cerium-doped Hf0.5Zr0.5O2 in the polar Pca2_1 phase, Ce on 18.8% of cation sites, zero stress, single Hf13Zr13Ce6O64 SQS, lowest-energy unconstrained switching path found, 32 f.u. reversed by HSE06 on r²SCAN+rVV10 geometries → calculated band gap Eg (at the transition state) 3.82 eV
amorphous oxide of In and Ga in the atomic ratio 2:1, In atom (neighbours O at 2.09, 2.14, 2.18, 2.26 and 2.31 Å; nearest metal Ga at 3.18 Å; 2.24 Å from the defect) at an O vacancy (charge +1; the missing O was bonded to 2 In and 1 Ga; nearest metals Ga at 1.8 Å, In at 2.2 Å, In at 2.6 Å, In at 3.2 Å and In at 3.4 Å) by LAK on r²SCAN geometries (remark: not checked against measurements; a learned potential made the glass; it may ionize in a larger cell; the isotropic part lacks core polarization; this form is never the stable one in HSE06) → Fermi contact term for ¹¹⁵In 696 MHz, ¹¹⁵In hyperfine coupling tensor principal component (smallest in magnitude) 665 MHz, principal hyperfine parameter Aii of ¹¹⁵In (second largest in magnitude) 668 MHz, principal ¹¹⁵In hyperfine coupling constant of greatest magnitude 754 MHz